{"formula": "clean W(110)", "case": "surface W atom (bonded to H and 10 W; level with the adsorbate-free surface's top heavy atom; one of 4 alike) beside the adsorbed product of the step SiH3* → SiH2* + H* (earlier: SiH4 dissociates at its bond to H), adsorption density 0.88 nm⁻²", "xc": "r2SCAN on r2SCAN+rVV10 geometries", "remark": "the product may have lower forms", "W Bader charge (ground state) [e]": 0.12, "QTAIM charge of W in the presence of the core hole, including the hole's charge [e]": -0.47, "highest minus lowest initial-state W 4f7/2 core-level shift (CLS) among like atoms [eV]": 0.12}